[RPA@PBEsol//r2SCAN+rVV10] HfCl4 on amorphous SiO2 bearing 2.1 nm⁻² –OSi(CH3)3 and 2.1 nm⁻² OH, intact molecule, surface coverage 0.69 nm^-2 (remark: not checked against measurements; distant slab atoms move, so it may depend on the cell's size; one small patch, and a learned potential made the glass; the surface is metastable, as it has a lower form): Ead (negative values indicate attraction to the surface) = -1.17 eV
[RPBE-D3//r2SCAN+rVV10] HF adsorbate on a fluorinated m-HfO2(-111) slab, 18.3 F atoms/nm², intact molecule, surface coverage 0.76 nm^-2 (remark: not checked against measurements; the surface is metastable, as it has a lower form; a bond of the surface opens): Ead (negative values indicate attraction to the surface) = -0.36 eV
[r2SCAN+rVV10] FNO adsorbed on hydroxylated α-Al2O3(0001), with 15.3 bridging OH per nm², coverage 0.73 per nm², intact (remark: not checked against measurements): Ead (negative values indicate attraction to the surface) = -0.65 eV
[r2SCAN+rVV10//rev-vdW-DF2] IrAl(110) slab with Al/Ir termination carrying adsorbed Al(CH3CH(CH2)CH3)3 (remark: the same calculation in rev-vdW-DF2 missed its lab check): adsorption energy, with more negative values meaning stronger binding = -2.09 eV, ΔEf (vs. Al(s), CH4(g), H2(g)) = 6.67 eV
[RPA@PBEsol//r2SCAN+rVV10] AlCl3 adsorbed on bare GaN(10-10), coverage 1.01 per nm², intact (remark: not checked against measurements; counts from the monomer, though the vapour can be largely dimers; at best metastable, as a reacted form is lower in r2SCAN+rVV10): Ead (negative values indicate attraction to the surface) = -3.06 eV
[RPBE-D3//r2SCAN+rVV10] EtI adsorbed on Si(100)-(2×1), with one Cl on each dimer atom, coverage 0.85 per nm², intact (remark: not checked against measurements): Ead (negative values indicate attraction to the surface) = -0.27 eV
[r2SCAN+rVV10//rev-vdW-DF2] Mo(N(CH3)2)4 adsorbed on Mo(110) precovered with 11.4 H per nm², supercell area of 1.75 nm² (remark: the same calculation in rev-vdW-DF2 missed its lab check on clean surfaces): adsorption energy, with more negative values meaning stronger binding = -3.31 eV
[optB88-vdW//rev-vdW-DF2] Ru(Me-amd)2(CO)2 adsorbed on Ru(0001) precovered with 12.6 Si per nm², 1.59 nm² cell, Me-amd: N,N'-dimethylacetamidinate (remark: the same calculation in rev-vdW-DF2 missed its lab check on clean surfaces; the surface itself rearranges; an adsorbed state may be short-lived; the layer has a lower arrangement that the search missed; the search may have missed a lower arrangement of the layer): adsorption energy, with more negative values meaning stronger binding = -1.13 eV
[ωB97M-V//r2SCAN+rVV10] β-Si3N4(0001) with 6.0 Cl and 6.0 NH per nm² and adsorbed SiCl4, intact molecule, surface coverage 0.67 nm^-2 (remark: not checked against measurements): Ead (negative values indicate attraction to the surface) = -0.36 eV